Simulation summary

Task: estimate the DFT-r2SCAN result for ordered Ge0.5Si0.5O2 (space group I-4, No. 82).
Answer: density 2.98 g/cm3, energy relative to competing phases 50 meV per atom and crystal binding energy relative to isolated atoms 5.69 eV atom⁻¹

Q: What does DFT-r2SCAN give for HfSiW (space group P-62m, No. 189)?
A: The density is 13.19 g/cm3, the energy relative to competing phases is 118 meV per atom, the crystal binding energy relative to isolated atoms is 6.87 eV atom⁻¹ and the density of states at the Fermi level is 0.99 per eV per atom.

Task: estimate the DFT-r2SCAN result for Sr3Au4Sn4 (space group Immm).
Answer: density 8.95 g/cm3, energy relative to competing phases 76 meV per atom, crystal binding energy relative to isolated atoms 3.55 eV atom⁻¹ and density of states at the Fermi level 0.43 per eV per atom

In the lab, LaBO3 (high-temperature monoclinic, P21/m) shows a density of 5.12 g/cm³ (X-ray density).
Task: estimate the DFT-r2SCAN result for orthorhombic lanthanum borate.
Answer: density 5.30 g/cm3, energy relative to competing phases -74 meV per atom and crystal binding energy relative to isolated atoms 7.05 eV atom⁻¹

Q: What does r2SCAN+rVV10 give for As7Ge4InRb2 (space group Cm, No. 8)?
A: The density is 4.73 g/cm3, the energy relative to competing phases is 38 meV per atom and the crystal binding energy relative to isolated atoms is 3.26 eV atom⁻¹.

Q: What does DFT-r2SCAN give for B4TaY (space group Pbam, No. 55) (spin polarization neglected)?
A: The density is 7.92 g/cm3, the crystal binding energy relative to isolated atoms is 6.83 eV atom⁻¹ and the density of states at the Fermi level is 0.132 per eV per atom.

In the lab, CdNb2O6 (Pbcn) shows a density of 5.93 g/cm³ (single crystal, 290 K).
Task: estimate the DFT-r2SCAN result for columbite-type cadmium metaniobate.
Answer: density 5.84 g/cm3, energy relative to competing phases -46 meV per atom and crystal binding energy relative to isolated atoms 6.05 eV atom⁻¹

Q: What does DFT-r2SCAN give for B3TaV (space group Cmcm, No. 63)?
A: The density is 9.64 g/cm3, the energy relative to competing phases is 19 meV per atom, the crystal binding energy relative to isolated atoms is 7.05 eV atom⁻¹ and the density of states at the Fermi level is 0.35 per eV per atom.

Task: estimate the r2SCAN+rVV10 result for Al3BaSi (space group I4mm, No. 107).
Answer: density 3.67 g/cm3, energy relative to competing phases 42 meV per atom, crystal binding energy relative to isolated atoms 3.95 eV atom⁻¹ and density of states at the Fermi level 0.32 per eV per atom

Q: What does r2SCAN+rVV10 give for Ba2CuPd (space group R3m, No. 160)?
A: The density is 5.11 g/cm3, the energy relative to competing phases is 14 meV per atom, the crystal binding energy relative to isolated atoms is 3.55 eV atom⁻¹ and the density of states at the Fermi level is 0.96 per eV per atom.

Task: estimate the r2SCAN+rVV10 result for In2AlAs3 (space group Imm2).
Answer: density 5.10 g/cm3, energy relative to competing phases 5 meV per atom and crystal binding energy relative to isolated atoms 3.47 eV atom⁻¹

Task: estimate the DFT-r2SCAN result for Mg4N4Ti (space group P-1, No. 2).
Answer: density 3.13 g/cm3, energy relative to competing phases 34 meV per atom and crystal binding energy relative to isolated atoms 4.58 eV atom⁻¹

Q: What does DFT-r2SCAN give for double perovskite Ba2GdO6Ru?
A: The density is 7.04 g/cm3, the energy relative to competing phases is -64 meV per atom and the crystal binding energy relative to isolated atoms is 5.85 eV atom⁻¹.

In the lab, BaBi2Mg2 (P-3m1) shows a density of 5.95 g/cm³ (Al2CaSi2 type, X-ray density).
Task: estimate the r2SCAN+rVV10 result for BaBi2Mg2 (space group P-3m1, No. 164).
Answer: density 5.93 g/cm3, energy relative to competing phases -98 meV per atom and crystal binding energy relative to isolated atoms 2.98 eV atom⁻¹

In the lab, Bi4Pb7Se13 (C2/m) shows a density of 7.96 g/cm³ (monoclinic, single crystal, 298 K, calculated from X-ray cell, X-ray diffraction).
Task: estimate the r2SCAN+rVV10 result for Bi4Pb7Se13 (space group C2/m, No. 12).
Answer: density 7.87 g/cm3, energy relative to competing phases 6 meV per atom and crystal binding energy relative to isolated atoms 3.36 eV atom⁻¹

Task: estimate the DFT-r2SCAN result for AuKSn (space group I4/mmm, No. 139).
Answer: density 6.51 g/cm3, energy relative to competing phases 31 meV per atom, crystal binding energy relative to isolated atoms 2.86 eV atom⁻¹ and density of states at the Fermi level 0.19 per eV per atom

In the lab, Zn (P63/mmc) shows a cohesive energy of 130.7 kJ/mol (enthalpy of atomisation). In the lab, Zn (hcp, P63/mmc) shows a density of 7.14 g/cm³ (293 K).
Q: What does DFT-r2SCAN give for face-centered cubic zinc (spin polarization neglected)?
A: The density is 7.57 g/cm3, the crystal binding energy relative to isolated atoms is 1.43 eV atom⁻¹ and the density of states at the Fermi level is 0.29 per eV per atom.

Task: estimate the r2SCAN+U result for In3O6V (space group Ia-3, No. 206).
Answer: density 6.56 g/cm3 and energy relative to competing phases 33 meV per atom

Q: What does DFT-r2SCAN give for InLuPd (space group P-62m, No. 189)?
A: The density is 10.58 g/cm3, the energy relative to competing phases is -29 meV per atom, the crystal binding energy relative to isolated atoms is 4.47 eV atom⁻¹ and the density of states at the Fermi level is 0.70 per eV per atom.

In experiments on Rh (Fm-3m), the density is 12.41 g/cm³ (at STP) and the cohesive energy is 5.76 eV per atom (sublimation enthalpy).
Q: What does DFT-r2SCAN give for rhodium (space group Pm-3m, No. 221)?
A: The density is 10.78 g/cm3, the energy relative to competing phases is 797 meV per atom, the crystal binding energy relative to isolated atoms is 4.64 eV atom⁻¹ and the density of states at the Fermi level is 1.65 per eV per atom.

Task: estimate the DFT-r2SCAN result for Ga2P4SnZn (space group I-42m, No. 121).
Answer: density 4.34 g/cm3, energy relative to competing phases 7 meV per atom and crystal binding energy relative to isolated atoms 3.39 eV atom⁻¹

When Cs2CrO4 (Pnma) is measured, the density is 4.237 g/cm³ (orthorhombic, 298 K).
Q: What does DFT-r2SCAN give for cesium chromate (space group Pnma, No. 62)?
A: The density is 4.25 g/cm3, the energy relative to competing phases is -203 meV per atom and the crystal binding energy relative to isolated atoms is 4.48 eV atom⁻¹.

Q: What does DFT-r2SCAN give for Mn2Ni (space group Immm, No. 71)?
A: The density is 7.14 g/cm3, the crystal binding energy relative to isolated atoms is 3.90 eV atom⁻¹ and the density of states at the Fermi level is 0.534 per eV per atom.

Q: What does r2SCAN+rVV10 give for AgCd2InS4 (space group Pmn21, No. 31)?
A: The density is 4.85 g/cm3, the energy relative to competing phases is 4 meV per atom and the crystal binding energy relative to isolated atoms is 3.27 eV atom⁻¹.

Task: estimate the r2SCAN+rVV10 result for CuGa5S4Se4 (space group P-42m, No. 111).
Answer: density 4.63 g/cm3, energy relative to competing phases 19 meV per atom and crystal binding energy relative to isolated atoms 3.73 eV atom⁻¹

Q: What does r2SCAN+U give for NaGdCu6O8 (space group Pm-3)?
A: The density is 6.68 g/cm3 and the energy relative to competing phases is 20 meV per atom.

Task: estimate the DFT-r2SCAN result for HfSi2Ta3 (space group Fmm2, No. 42).
Answer: density 13.04 g/cm3, energy relative to competing phases 34 meV per atom, crystal binding energy relative to isolated atoms 7.22 eV atom⁻¹ and density of states at the Fermi level 0.54 per eV per atom

Q: What does DFT-r2SCAN give for GeHNb (space group P-6m2, No. 187)?
A: The density is 7.48 g/cm3, the energy relative to competing phases is -38 meV per atom, the crystal binding energy relative to isolated atoms is 4.58 eV atom⁻¹ and the density of states at the Fermi level is 0.19 per eV per atom.

Task: estimate the DFT-r2SCAN result for As3SbSi2Zn2 (space group C2, No. 5).
Answer: density 4.84 g/cm3, energy relative to competing phases 32 meV per atom and crystal binding energy relative to isolated atoms 3.12 eV atom⁻¹

Q: What does DFT-r2SCAN give for LaMnOSb (space group P4/nmm, No. 129)?
A: The density is 6.35 g/cm3, the energy relative to competing phases is -104 meV per atom and the crystal binding energy relative to isolated atoms is 5.16 eV atom⁻¹.

As measured, LiP (P21/c) has a density of 2.022 g/cm³ (LiAs type, single crystal, X-ray density, X-ray diffraction).
Q: What does DFT-r2SCAN give for lithium monophosphide (space group P21/c, No. 14)?
A: The density is 2.01 g/cm3, the energy relative to competing phases is -8 meV per atom and the crystal binding energy relative to isolated atoms is 3.09 eV atom⁻¹.

Q: What does DFT-r2SCAN give for N3Ti4Zn (space group P63/mmc, No. 194)?
A: The density is 5.53 g/cm3, the energy relative to competing phases is 26 meV per atom, the crystal binding energy relative to isolated atoms is 5.87 eV atom⁻¹ and the density of states at the Fermi level is 0.53 per eV per atom.